DFT results

Crystal	Space group	Method	Result
MgGaSn₂	P4/mmm, #123	r²SCAN	permittivity at 633 nm (ε1) -34; permittivity at 633 nm (ε2) 19
CsPbInSe₃	Cmcm, #63	r2SCAN+rVV10	formation energy -0.94 eV/atom
Cs2AuBr5	I4mm	r2SCAN+rVV10	nearest neighbours (Au–Br) 2.48 Å; nearest neighbours (Cs–Br) 3.70 Å
Ba2In2Ge	C2/m	r²SCAN	states at the Fermi level per eV per atom of its element (Ba 5d) 0.46; states at the Fermi level per eV per atom of its element (In 5s) 0.025; states at the Fermi level per eV per atom of its element (In 5p) 0.41; states at the Fermi level per eV per atom of its element (Ge 4s) 0.021; states at the Fermi level per eV per atom of its element (Ge 4p) 0.16
Pt2CuSn	P4/mmm	r²SCAN	mean Bader charge (Pt) -0.66 e; mean Bader charge (Cu) 0.31 e; mean Bader charge (Sn) 1.01 e
Ti3RhC2	P63/mmc	r²SCAN	elastic constant (C11) 403 GPa; elastic constant (C12) 115 GPa; elastic constant (C13) 139 GPa; elastic constant (C33) 395 GPa; elastic constant (C44) 55.7 GPa
C₁₄H₁₆O₃	P2₁/m, #11	r2SCAN+rVV10	gap slope with pressure -67.7 meV/GPa; calculated gap slope with log volume 0.80 eV; calculated least direct gap slope with log volume 0.50 eV; hydrostatic bulk modulus 11.9 GPa
Ba₂CuAu₃Ge₄	P4̄m2, #115	r²SCAN	formation energy -0.47 eV/atom